DFT (r2SCAN) run on YCoAl₂ (space group Cmcm, #63), keeping the YCoIn₂ lattice finished: average nearest-neighbour interatomic distance = 2.623 Å, mean distance between the aluminum site and the 12 closest atoms = 3.061 Å
hybrid DFT (HSE06) run on Co₄ZrTaSi₄ (space group Cmmm, #65), (001) biaxial strain, ε = -0.8% finished: density of electronic states g(E) within roughly 0.2 eV on either side of the Fermi level = 0.287 states/eV per atom, E(ε) − E(0) = 2.536 meV per atom, mean in-plane stress (negative in compression) = -4.091 GPa